DFT results

crystal; space group; functional; V/N [Å3/atom]
NaPb₆Sn; Fm3̄m, #225; r²SCAN+rVV10; 29.2
Nb₄C₃S; P6̄m2, #187; r²SCAN; 12.6
Au₄P₂S₆; C2/m, #12; r²SCAN+D4; 22.6
Cu3VSe4; P-43m; r²SCAN; 21.7